- alpha-cristobalite SiO2 (101) surface carrying 4.9 × 10¹⁴ single silanols/cm², band of the N-H stretch of NH bonded to N and Ru (one mode per cell) at the reacting site after the step O-Ru(EtCp)* + N2H4 → O-Ru(NHNH2)* + EtCpH (earlier: Ru(EtCp)(dmpd) binds at O-H and loses dmpd as Hdmpd; dmpd = 2,4-dimethylpentadienyl), 1.6 nm² cell: r2SCAN+rVV10 (remark: not checked against measurements; the product may have lower forms) infrared intensity per cell for polarization perpendicular to the surface 1.1 km/mol
- NH2/NH-terminated β-Si3N4(0001) (6.0 NH2 nm⁻², 6.0 NH nm⁻²), band of the symmetric N-H stretch of hydrogen-bonded NH2 bonded to Hf and Si (one mode per cell) at the reacting site after the step N-HfCl3* + N2H4 → N-HfCl2(NHNH2)* + HCl (earlier: HfCl4 binds at N-H and loses Cl as HCl), 1.5 nm² cell: GGA-PBEsol (remark: not checked against measurements; the product may have lower forms) infrared intensity per cell for polarization perpendicular to the surface 21 km/mol
- hydroxylated m-HfO2(-111) with 2.3 terminal and 2.3 bridging OH groups per nm², band of the bend of OH bonded to two Hf (the highest in wavenumber of 3 such; one mode per cell) at the reacting site after the step O-H* + HfCl4 → O-HfCl3* + HCl, 1.3 nm² cell: GGA-PBEsol (remark: not checked against measurements; the product may have lower forms; rough, from few k-points) IR band intensity per simulation cell (sum over both field directions parallel to the surface) 100 km/mol
- Mo(110) with O occupying threefold hollows at half-monolayer coverage, (2×1), band of the Si-O stretch of O bonded to three Mo and Si (mixed with the symmetric Mo-O stretch of O bonded to three Mo and Si; one mode per cell) at the reacting site after the step SiMe3(NMe2) → SiMe3* + NMe2*, 1.1 nm² cell: GGA-PBEsol (remark: not checked against measurements; the product may have lower forms) infrared intensity per cell for polarization perpendicular to the surface 58 km/mol
- Si(100)-(2×1), with one NH2 and one H on each dimer, and every NH2 on the same side of the row, band of the scissor of NH2 bonded to Si (2 modes per cell) at the reacting site before the step N-H* + Hf(NEtMe)4 → N-Hf(NEtMe)3* + HNEtMe, 1.2 nm² cell: r2SCAN+rVV10 (remark: not checked against measurements) infrared intensity per cell for polarization perpendicular to the surface 20 km/mol
- adsorbate-free Ge(100) with tilted dimers in a p(2×2) arrangement, band of the symmetric C-H stretch of CH3 bonded to N (the higher in wavenumber of 2 such; 2 modes per cell) at the reacting site after the step Hf(NEtMe)4 → Hf(NEtMe)3* + NEtMe*, 1.3 nm² cell: GGA-PBEsol (remark: not checked against measurements; another conformer than in r2SCAN+rVV10; the product may have lower forms) infrared intensity per cell for polarization perpendicular to the surface 6.3 km/mol
- bare ruthenium (0001) substrate, band of the Mo-O stretch of O bonded to Mo (one mode per cell) at the reacting site after the step MoO2Cl* → MoO2* + Cl* (earlier: MoO2Cl2 dissociates at its bond to Cl), 1.0 nm² cell: r2SCAN+rVV10 (remark: not checked against measurements; the product may have lower forms) infrared intensity per cell for polarization perpendicular to the surface 83 km/mol
- amorphous InGaZnO4 with 6.9 OH/nm², band of the bend of OH bonded to two Zn (mixed with the bend of OH bonded to Ga; the higher in wavenumber of 2 such; one mode per cell) at the reacting site before the step O-SiH2(NEt2)* + H2O → O-SiH2(OH)* + HNEt2 (earlier: SiH2(NEt2)2 binds at O-H and loses NEt2 as HNEt2), 1.2 nm² cell: rev-vdW-DF2 (remark: not checked against measurements; one small patch, and a learned potential made the glass) infrared intensity per cell for polarization perpendicular to the surface 1.0 km/mol
- bare rhodium (111) substrate, band of the Si-H stretch of SiH bonded to three Rh (one mode per cell) at the reacting site before the step SiH3* → SiH2* + H* (earlier: SiH4 dissociates at its bond to H), 1.0 nm² cell: rev-vdW-DF2 (remark: not checked against measurements; two H had left the Si atom beforehand, which the equation doesn't show) infrared intensity per cell for polarization perpendicular to the surface 35 km/mol
- hydroxylated α-Al2O3(1-102), with 4.1 terminal OH and 4.1 bridging OH per nm², band of the Al-O stretch of O bonded to three Al and Hf (mixed with the Al-O stretch of OH bonded to Al; one mode per cell) at the reacting site after the step O-H* + HfCl4 → O-HfCl3* + HCl, 1.2 nm² cell: rev-vdW-DF2 (remark: not checked against measurements; the product may have lower forms; less sure, as it couples to atoms that were held) infrared intensity per cell for polarization perpendicular to the surface 82 km/mol